Calculated properties

With DD-RSH-CAM, we obtain for an In dopant on a Pb site (In_{Pb}) in rock salt lead monoselenide (Fm-3m) a closest indium–selenium distance, charge state +1 of 2.78 Å and an In off-site displacement, q = +1 of 0.02 Å.